Calculations on one Ne atom in hydrogenated amorphous silicon carbonitride (SiCN:H) with 39% H (modelled as Si36N22C28H54) (at one cell's bottleneck, in a ring of 13 Si, 10 C and 3 N atoms, centred 2 Å from the nearest atom of the undisturbed glass, closest contact Ne to H 2.12 Å, at the transition state) with r2SCAN+rVV10 (remark: the glass is a bond-switching model) yield a highest harmonic frequency from the guest-only partial Hessian of 200 cm⁻¹ and a 2nd highest guest harmonic frequency in the frozen-host approximation of 130 cm⁻¹.
With r2SCAN+rVV10//rev-vdW-DF2, we obtain for the reaction Ru(cyclo[CCHCHCHCH])(C2H5)(CO)2* → Ru(C2H5)(CO)2* + cyclo[CCHCHCHCH]* on Ru(0001) (remark: this method puts whole depositions too far uphill; a ligand is bound by another atom than usual) a surface reaction energy ΔE, each adsorbate in its own cell of 0.71 eV.
With RPBE + Boltzmann transport, we obtain for cubic AlScAg2 (Fm-3m) (remark: the same calculation in r2SCAN missed its lab check) a λ_mfp at 295 K, from ρλ/ρe-ph of 7.29 nm and a current-weighted average mean free path of electrons at 295 K of 7.85 nm.
Calculations on the non-close-packed step running along [11-2] on the (111) surface of CoSi2 (fluorite phase, 5-coordinate Si atom (bond cutoff 2.76 Å) on the unreconstructed (153) vicinal surface, steps one trilayer high, 5.6 Å wide terraces capped by a full Si–Co–Si trilayer, edge termination favoured by PBEsol at midpoint chemical potentials, Si-rich by 1 atom per repeat compared with crystal and terraces, with minimum coordination 5 at Si) with PBEsol yield an atomic shift from the bulk-truncated position perpendicular to the vicinal plane (positive toward the vacuum) of -0.22 Å and a mean bond strain with respect to the bulk crystal of -4.0 %.
With RPBE, we obtain for complex of one Sc atom on an Al site and one Al vacancy in cubic ScAl3 (Pm-3m) (remark: not checked against measurements) an association energy for Al vacancy and Sc on Al's site (positive = bound) of 0.03 eV.
With r2SCAN on r2SCAN+rVV10 geometries, we obtain for intact adsorbed SiH2(NEt2)2 on SiO2 (amorphous, Si-CH3 coverage 4.1 nm⁻²) (θ = 0.69 nm⁻²) (remark: one small patch, and a learned potential made the glass) a vacuum level (VL) shift due to the adsorbate, referenced to the adsorbate-free surface of 0.23 eV.
With ωB97M-V/C-PCM//B3LYP-D4, we obtain for the wet-etch step in which aqueous F⁻ together with NH4⁺ breaks the Si-O bond of Si(OH)2F-OSiH3 (cluster model for SiO2) (3 additional explicit water molecules, 1 M preassociated etchant, associative pathway) (remark: this method missed its lab check) a G(reactant complex) − G(separated reactants) at 25 °C of 5.8 kJ/mol, a Gibbs energy of activation Δ‡G for TS1 measured from the isolated reactants (formation of the Si-F bond, 25 °C) of 27.0 kJ/mol, a G_rel of the intermediate (adduct, 25 °C, separated reactants as reference) of -0.8 kJ/mol, a G(TS2) − G(separated reactants) for the Si–O bond-breaking step at 25 °C of 56.7 kJ/mol and a Gibbs free energy change from the separated reactants to the product complex at 25 °C of 20.2 kJ/mol.
With HISS, we obtain for interstitial Cl in amorphous In-Ga-Zn oxide (In:Ga:Zn = 1:4:1) (at a site where it rests at charge -1 as a chloride ion, with Cl bonded to Ga at 2.37 Å, Ga at 2.40 Å, In at 2.93 Å, Fermi level at the conduction band minimum, against ½Cl2) (remark: a learned potential made the glass; not checked against measurements; one site in one model; includes a lasting rearrangement of the glass) a formation energy in charge state -1 of -0.67 eV.
Calculations on gaseous TeF2 (name: tellurium difluoride) with ωB97M-V//ωB97X-D3(BJ) yield a Te-centred 5p character of the orbital holding the additional electron in the structurally relaxed anion of 88 %, a F-centred 2p character of the orbital holding the additional electron in the structurally relaxed anion of 12 % and a root-mean-square radius of the excess electron's orbital at the optimized anion geometry of 1.7 Å.
Calculations on gaseous In(OAc)2 (name: bis(acetato)indium) with ωB97M-V without VV10//ωB97X-D3(BJ) yield a μ_tot of 0.60 D.
With PBE0-D3(BJ), we obtain for the gas-phase reaction TeMeBr → TeMe + Br a d_reactant(Te-Br), leaving ligand of 2.489 Å, a total bond order to the leaving ligand (Wiberg-Mayer analysis) of 0.93, a relaxed force constant (1/compliance constant) of the scissile bond of 200 N/m, an atoms-in-molecules (AIM) charge on the leaving ligand in the reactant of -0.38 e and a non-ZPE-corrected dissociation energy to fragments in their unrelaxed geometries of 257 kJ/mol.
Calculations on (benzene)(1,3-cyclohexadiene)ruthenium adsorbed on amorphous WO3 surface bearing 4.1 OH groups per square nanometer, a model of the native oxide on W metal (surface cell area 1.46 nm², p = 10 Pa) with transition-state theory on rev-vdW-DF2//r2SCAN+rVV10 (remark: not checked against measurements; one patch of a glass that a learned potential made) yield a lg θeq for molecular adsorption at 250 °C, with no reactions considered of -6.9.